When a Ru atom (in C8H10O2Ru; bonded to 6 C, and to O of the surface) of the adsorbed product of the step Ru(dmbd)(CO)3 → Ru(dmbd)(CO)2* + CO (dmbd = 2,3-dimethylbutadiene) on hydroxylated (0001) surface of α-Al2O3 with a bridging OH density of 15.3 nm⁻² (surface coverage 0.73 nm⁻²) is calculated with PBEsol ΔSCF on r2SCAN+rVV10 geometries (remark: not checked against measurements; the product may have lower forms; less sure for a transition metal in a compound), the core-level Ru 3d5/2 binding-energy shift (relative to Ru bonded to 7 C in gaseous Ru(dmbd)(CO)3) is -1.59 eV.
When CH3OH* + Cl* -> CH3O* + HCl* on Ru (0001) is calculated with RPBE//rev-vdW-DF2 (remark: only an estimate, as no saddle converged), the activation barrier from the separately adsorbed reactants is 1.52 eV.
We ran CCSD(T)//ωB97X-D3(BJ) on the gas-phase dissociation SnMe(SiH3) → SnMe + SiH3 (remark: not checked against measurements) and found that its bond dissociation energy at 0 K is 2.18 eV.
We ran r2SCAN on r2SCAN+rVV10 geometries on an O atom (in ClH3MoO3; bonded to H and Mo; accepting an H bond from O; one of 2 alike) of the adsorbed product of the step O-MoCl2(OH)2* + H2O → O-MoCl(OH)3* + HCl (earlier: MoCl5 binds at O-H and loses Cl as HCl, then H2O replaces the grafted group's Cl with OH, releasing HCl (twice)) on OH-terminated α-cristobalite SiO2(101) bearing 4.9 single Si–OH groups per square nanometer (surface coverage 0.61 nm⁻²) (remark: the product may have lower forms) and found that its Bader charge of O (ground state) is -1.18 e, its Bader charge of O (with the core hole, counting its charge) is -0.76 e, its adsorbate's gain of Bader electrons with the core hole (which overstates the charge transfer) is 0.18 and its range of the initial-state O 1s shifts over the like atoms (highest less lowest) is 0.18 eV.
We ran B2GP-PLYP-D3(BJ)//ωB97X-D3(BJ) on the gas-phase dissociative ionization e⁻ + CF3 → CF2 + F⁺ + 2 e⁻ (remark: not checked against measurements) and found that its thermochemical threshold energy at 0 K is 21.04 eV.
We ran DFT (r2SCAN) on a Ga atom (bonded to 4 O; 3.17 Å from the defect) at an O vacancy holding one H (charge +1; as H on metal; the missing O was bonded to 3 In; nearest metals In at 2.1 Å, In at 2.1 Å, In at 2.1 Å, Ga at 3.5 Å and In at 3.8 Å) in amorphous In-Ga-Zn oxide (In:Ga:Zn = 3:1:1) (remark: not checked against measurements; a learned potential made the glass; without the cell's charged background, about 0.2 eV higher per unit of positive charge; with the core hole its sign may differ) and found that its initial-state Ga 1s binding-energy shift (relative to its element's mean in the defect-free film) is 0.14 eV and its initial-state Ga 1s binding-energy shift (relative to the same atom without the defect) is 0.03 eV.
We ran DFT (r2SCAN) on the C_O–H_i center in monoclinic gallium(III) oxide (charge -1, at a 3-fold site of O, Cs symmetry, atom: the defect's C, with 1 H and 3 Ga as neighbours) and found that its on-site force constant (stiffest axis, with all other atoms held) is 42.1 eV/Å², its on-site force constant (middle axis, with all other atoms held) is 31.3 eV/Å² and its on-site force constant (softest axis, with all other atoms held) is 21.3 eV/Å².
We ran transition-state theory on ωB97M-V//PBE0-D3(BJ) on the gas-phase reaction SbMe3 + HF → SbMe2F + CH4 (remark: not checked against measurements; the barrier from the reactants' complex may be much higher) and found that its log10 of the rate per molecule in s⁻¹ under 100 Pa of the co-reactant (200 °C) is -10.7, its log10 of the rate per molecule in s⁻¹ under 100 Pa of the co-reactant (300 °C) is -8.2 and its log10 of the rate per molecule in s⁻¹ under 100 Pa of the co-reactant (400 °C) is -6.5.
When the point defect C_Hf in monoclinic HZO (HfZrO4) in P2_1, No. 4 (atomically ordered alloy, each species in equilibrium with its pure elemental phase) is calculated with r2SCAN with HSE06 band edges (remark: not checked against measurements), the formation energy with Fermi level in mid gap is 9.35 eV and the most stable charge with Fermi level in mid gap is 0.00 e.
We ran CCSD(T)//ωB97X-D3(BJ) on the gas-phase dissociative ionization e⁻ + ScCl3(CO) → ScCl2(CO)⁺ + Cl + 2 e⁻ (remark: not checked against measurements) and found that its thermochemical threshold energy at 0 K is 11.99 eV.
When the gas-phase dissociative ionization e⁻ + GaH(NEtMe) → GaH + NEtMe⁺ (rearranged) + 2 e⁻ is calculated with r2SCAN-D4//ωB97X-D3(BJ) (remark: not checked against measurements), the thermochemical threshold energy at 0 K is 7.05 eV.
When the etch step *WOF + *F → WOF2(g) (the W is an adatom, and takes F from the terrace) on W(110) at a terrace loading of 3.5 F/nm² (cell area 1.13 nm²) is calculated with r2SCAN+rVV10, the Bader charge of the reacting F atom at the transition state is -0.69 e.
When the point defect Mn_Hf in monoclinic hafnia (charge -1, spin 2, about C1 symmetry, nucleus: O with 2 Hf at 1.99 to 2.06 Å and 1 Mn at 2.15 Å, 2.15 Å from the atom with the most spin) is calculated with PBEsol on HSE06 geometries, the isotropic ¹⁷O hyperfine coupling a is -13.9 MHz, the axial ¹⁷O hyperfine coupling b (A∥ = a + 2b) is -2.01 MHz, the quadrupole coupling eQVzz/h of ¹⁷O is -1.21 MHz and the net spin on the atom (in its Voronoi cell) is 0.081 electrons.
When the second transition state in the aqueous cleavage of the Si-N bond of SiH2(NH2)-NHSiH3 (a cluster model of hydrogen-rich nitride or polysilazane) by acid hydrolysis with H3O⁺ (3 further explicit waters, etchant at 1 mol/L, associative path; at this point: H transfer) is calculated with B3LYP-D4/C-PCM, the Si-N distance (bond to the leaving group) is 1.750 Å and the magnitude of the imaginary frequency is 525 cm-1.
We ran r2SCAN on HSE06 geometries on the point defect Cl_As in zinc-blende gallium(III) arsenide in F-43m, No. 216 (charge +1, spin 1/2, about C3v symmetry, nucleus: Ga with 3 As at 2.45 to 2.46 Å, with the most spin) (remark: this charge is never the stable one) and found that its net spin on the atom (in its Voronoi cell) is 0.407 electrons.
We ran HSE06 (partly with r2SCAN force constants) + T-matrix on Ga on C's site in 4H-SiC in P63mc (4H polytype, hexagonal (h) C site, charge -1) (remark: not checked against measurements; the defect's scattering is probably a little low; a weak resonance can come from the cell's size) and found that its resonant phonon-scattering frequency is 5.0 THz.
When the aqueous cleavage of the Sn-O bond of Sn(OH)3-OSn(OH)3 (a cluster model of SnO2) by HCl (3 further explicit waters, etchant at 1 mol/L, its parts already together, a path on which the metal first binds the new group) is calculated with PBE0-D3(BJ)/SMD//B3LYP-D4 (remark: this method missed its lab check; includes the metal's uptake of water; the metal may hold too few waters; forms with a further bridge, which can be much lower, were left out), the Gibbs energy of the reactant complex relative to the separated reactants (25 °C) is -80.6 kJ/mol, the Gibbs energy of the first transition state relative to the separated reactants (Sn-Cl forms and H transfer, 25 °C) is -53.8 kJ/mol, the Gibbs energy of the intermediate relative to the separated reactants (with the bond whole and a new group other than water on the metal, 25 °C) is -112.4 kJ/mol, the Gibbs energy of the second transition state relative to the separated reactants (Sn-O breaks, 25 °C) is -70.1 kJ/mol and the Gibbs energy of the product complex relative to the separated reactants (25 °C) is -88.4 kJ/mol.
We ran DD-PBE0 on r2SCAN geometries on an Li atom inserted into amorphous SnO2 (charge state q = +1, arithmetic mean over cells) (remark: not checked against measurements; a learned potential made the glass; may be too low, as a lower state was found) and found that its barrier to migrate 10 Å from its lowest site is 1.63 eV.
When the reaction [C5H13O2Si]* + Ru(tmm)(CO)3 → [C5H13O2Si]Ru(tmm)(CO)2* + CO (Ru(tmm)(CO)3 = tricarbonyl(trimethylenemethane)ruthenium) at a full inhibitor layer of trimethoxy(propyl)silane (bound by Si(nPr)(OMe)3 + H* → SiC5H13O2* + CH4O; 1.6 per nm²), less one molecule per cell, on OH-terminated amorphous Ta2O5 (4.7 OH nm⁻²) (supercell area of 1.27 nm²) is calculated with HSE06-D3(BJ)//r2SCAN+rVV10 (remark: not checked against measurements; one patch of a glass that a learned potential made; the slab has a lower form), the reaction energy (from the separated reactants to the adsorbed products) is 0.65 eV and the reaction energy (from the separated reactants to the separated products) is 1.00 eV.
When the reaction Ir(acac)(CO)2(g) → Ir(s) + CH3C(O)CHCCH2(g) + 1/2 CO2(g) + 3/2 CO(g) + 1/2 H2O(g) (acac: acetylacetonate) is calculated with ωB97M-V with measured sublimation enthalpies (remark: this method missed its lab check), the reaction enthalpy at 298 K is 1.98 eV.
We ran LAK on r2SCAN geometries on a Zn atom (bonded to 4 O at 1.87 to 2.34 Å) in amorphous In-Zn-O with In:Zn = 1:1 (pristine structure from quench run 1) (remark: such values missed their lab check; a learned potential made the glass) and found that its quadrupole coupling C_Q of ⁶⁷Zn is 47.8 MHz.
When InGaZnO4 (R3m) with Zr on 4% of the Ga sites (4.9×10²⁰ cm⁻³) (crystal with Ga and Zn in separate layers, periodic array of neutral dopants, at the undoped r2SCAN lattice, no spin-orbit coupling) is calculated with TASK on r2SCAN geometries (remark: the same calculation in HSE06 missed its lab check), the Fermi level above the valence band edge is 3.397 eV, the rise of the absorption edge is 0.735 eV, the optical effective mass of the electrons is 0.374 m_e and the unscreened plasma energy is 1.35 eV.
When N_O in a-InGaZnO4 (O site with initial bond lengths O–Ga 1.88 and 1.96 Å, O–Zn 2.08 Å, O–In 2.28 Å, Fermi level at the CBM, chemical potentials from ½N2 and ½O2) is calculated with DD-PBE0 (remark: a learned potential made the glass; not checked against measurements, and a related check on crystals missed; a single hole may be bound too weakly; one site in one model), the formation energy (charge 0) is 4.90 eV.
When inward hopping of S at the Al (111) facet (sulfur coverage 2.0 nm⁻², from the most favorable site on the surface to the most favorable one at most 2.15 Å beneath it) is calculated with BEEF-vdW on rescaled rev-vdW-DF2 geometries (remark: not checked against measurements), the overall barrier (without zero-point energy) is 2.48 eV.